[DFT-r2SCAN] near-interface V_N, Si3N4 on the polar faces of GaN, 1.2 Å into the amorphous Si3N4 from interface 1, the Ga face, (0001), of GaN against Si3N4, at a site bonded to 1 Ga + 2 Si (remark: one site in one model; the glass itself may hold the carrier; the same calculation in HSE06 missed its lab check): transition level above valence band of GaN (+1/0) = 2.13 eV, transition level above valence band of GaN (0/-1) = 2.31 eV